First-principles data

r²SCAN gives magnesium hafnium niobium nitride (MgHf$_{2}$Nb$_{3}$N$_{6}$) (C2/m) a formation energy per atom of -1.47 eV/atom.
r2SCAN+rVV10 predicts that calcium tin sulfide (Ca$_{3}$Sn$_{2}$S$_{7}$) (Ima2) has a formation energy per atom of -1.45 eV/atom.